{"compound": "polar o-phase (Pca21) Hf₀.₅Zr₀.₅O₂ (010) film with 6 layers of metal ions and vacuum on both sides", "system": "c-axis polarization, alternating hafnium and zirconium planes, NH₃ uptake of 1 per 27 Å² per side", "method": "r2SCAN+rVV10", "remark": "not checked against measurements; the bare film is only metastable", "mean NH₃ uptake energy per molecule, relative to the adsorbate-free film (negative if downhill) [eV]": -1.699}
{"compound": "polar o-phase (Pca21) ZrO₂ (001) film with 6 layers of metal ions and vacuum on both sides", "system": "polarization along the c axis, (1×2) surface cell, 1 O²⁻ added to the positive side and 1 removed from the negative side per 53 Å²", "method": "r2SCAN+rVV10", "remark": "not checked against measurements; it may have no barrier to the lower form; rough, as the bare film leaves this phase; only metastable", "energy change relative to the bare film per pair of surface charges added (negative = favorable) [eV]": 2.571}